| Crystal | Theory | Remark | BDE(0 K) [eV] |
|---|---|---|---|
| gas-phase dissociation GaMe(PH3) → Ga(PH3) + CH3 | r2SCAN-D4//ωB97X-D3(BJ) | not checked against measurements | 2.26 |
| the gas-phase dissociation RuBr2(CO)4 → RuBr(CO)4 + Br | PBE0-D3(BJ)//ωB97X-D3(BJ) | not checked against measurements | 2.61 |
| unimolecular gas-phase decomposition of LaH2(NH2) to LaH2 + NH2 | ωB97M-V//ωB97X-D3(BJ) | not checked against measurements | 4.27 |
| gas-phase dissociation ZrCp(NH2) → Zr(NH2) + Cp | PBE0-D3(BJ)//ωB97X-D3(BJ) | not checked against measurements; a ground state's spin is unsure | 4.66 |
| gas-phase dissociation Ta(allyl)Cl4 → TaCl4 + allyl | B2GP-PLYP-D3(BJ)//ωB97X-D3(BJ) | not checked against measurements | 2.08 |
| unimolecular gas-phase decomposition of Ge(SiCl3)Cl3 to GeCl3 + SiCl3 | ωB97M-V//ωB97X-D3(BJ) | not checked against measurements | 2.93 |
| vapor-phase elimination of atomic I from SiHI to give SiH | ωB97M-V//ωB97X-D3(BJ) | not checked against measurements | 2.98 |
| unimolecular gas-phase decomposition of Ge(SiH3)2 to Ge(SiH3) + SiH3 | B2GP-PLYP-D3(BJ)//ωB97X-D3(BJ) | not checked against measurements | 2.50 |
| vapor-phase elimination of atomic O from RuOF2 to give RuF2 | ωB97M-V//ωB97X-D3(BJ) | not checked against measurements | 3.99 |
| the gas-phase dissociation VH4 → VH3 + H | B2GP-PLYP-D3(BJ)//ωB97X-D3(BJ) | not checked against measurements | 1.62 |
| vapor-phase elimination of atomic F from FeF2(CO)2 to give FeF(CO)2 | r2SCAN-D4//ωB97X-D3(BJ) | not checked against measurements; a ground state's spin is unsure | 4.19 |
| the gas-phase dissociation SbO2F → SbO2 + F | ωB97M-V//ωB97X-D3(BJ) | not checked against measurements; unsure, as CCSD(T) disagrees | 3.56 |